r²SCAN+U, with Er³⁺ and U = 5 eV predicts that NaErO₂ (C2/c) (U: 5, valence: 3) has an energy position of the topmost occupied 4f state from r²SCAN+U of -2.6 eV and a position of the lowest unoccupied 4f level (r2SCAN+U) of 5.7 eV.
r²SCAN+U, with Eu³⁺ and U = 5 eV predicts that NaEuHf₂O₆ (Cmmm) (U: 5, valence: 3) has an energy position of the topmost occupied 4f state from r²SCAN+U of -5.2 eV and a position of the lowest unoccupied 4f level (r2SCAN+U) of 0.2 eV.